Simulation summary

[DFT (r2SCAN)] an O vacancy near the interface of SiO2 on Si0.75Ge0.25(001) strained to Si, 2.1 Å into the amorphous SiO2 from interface 2, at a site bonded to 2 Si (remark: one site in one model; shallow levels aren't counted): defect charge q stable over the whole Si₀.₇₅Ge₀.₂₅ bandgap = 0.00 e
[DFT (r2SCAN)] Si dangling bond (backed by two Ge and one O) with As in place of the Si near the interface of HfO2/SiO2 on Si0.75Ge0.25(001) strained to Si, 0.4 Å inside Si₀.₇₅Ge₀.₂₅ from its lower (001) interface with SiO₂ (interface 4) (remark: one site in one model; shallow levels aren't counted): defect charge q stable over the whole Si₀.₇₅Ge₀.₂₅ bandgap = 0.00 e